[r2SCAN+rVV10 with HSE06 band edges] Fm-3m RbI(100) on P63/mmc Li3P(0001): valence band offset of the film with respect to the substrate = -2.77 eV, conduction band offset of the film with respect to the substrate = 0.552 eV
[r2SCAN+rVV10 with HSE06 band edges] hexagonal boron nitride (0001) on hexagonal potassium arsenide (0001): valence band offset of the film with respect to the substrate = -4.30 eV, conduction band offset of the film with respect to the substrate = 0.492 eV